SG4 gives rock-salt YN (Fm-3m) (+2.4% shear strain between [001] and [110]) a theoretical band gap E_g of 0.0 eV. In the lab, unstrained YN (Fm-3m) shows a band gap of 1.5 eV.